Calculated properties

SrPd2Bi (R-3m), Mg substituting for Bi, 1 in 8
functional: DFT-r2SCAN
a: 4.724 angstrom
cell parameter along the c axis: 15.44 angstrom
mean dopant–neighbour distance over the 6 closest atoms: 2.688 angstrom
per-atom volume change ΔV/V_0: -0.774 %

MnMgCs₂F₆ (P4/mmm, no. 123)
functional: PBEsol+U
m_e*: 0.43 mₑ

Bi₂Sb₄Se₃Te₆ (P3m1, no. 156)
functional: r2SCAN+D3(BJ)
a: 4.236 angstrom
cell parameter along the c axis: 30.27 angstrom

Mo₂WCr₃C₆ (P3m1, no. 156)
functional: TM
electronic density of states near the Fermi level (within about 0.4 eV): 0.302 states/eV per atom